DFT results

formula, case, theory, remark, nuclear quadrupole coupling constant C_Q of ¹⁷O [MHz]
InGaZnO4 in a low-density amorphous state at 4.75 g/cm³, "O atom (bonded to 1 In and 2 Zn at 1.89 to 2.03 Å), defect-free, quenched sample 7", r2SCAN with semicore states, such values missed their lab check; a learned potential made the glass, 5.51